DD-r2SCAN predicts that $\mathrm{Au_{Hf}}$ in monoclinic hafnium(IV) oxide (net spin 0 μB at charge -3 and 1 μB at charge -4) (remark: it has rearranged away from the named sites; one charge is never the lowest (negative U)) has a generalized coordinate change ΔQ, charge states -3/-4 of 6.99 amu^½ Å and a maximum ionic displacement between the -3 and -4 charge states of 0.55 Å.
r2SCAN predicts that an O atom (bonded to 3 In and 1 Ga at 2.03 to 2.29 Å) in amorphous In-Ga mixed oxide with a molar In-to-Ga ratio of 1:1 (defect-free, quenched sample 1) (remark: such values missed their lab check; a learned potential made the glass) has a NQCC C_Q for ¹⁷O of -1.71 MHz and a η$_{Q}$ of 0.85.
r2SCAN predicts that a Zn atom (bonded to 4 O at 1.92 to 2.08 Å) in amorphous In-Ga-Zn oxide (In:Ga:Zn = 1:3:2) (defect-free, quenched sample 1) (remark: such values missed their lab check; a learned potential made the glass) has a C_Q(⁶⁷Zn) of 23.3 MHz and a η$_{Q}$ of 0.41.
optB88-vdW//rev-vdW-DF2 gives the reaction CH3NC(CH2)NCH2* → CH3NCCH2* + CH2N* on Si-terminated MnP-type RhSi(011) (axes b < a < c) (remark: not checked against measurements) a ΔE$_{r}$ (each adsorbed species calculated separately) of 0.01 eV.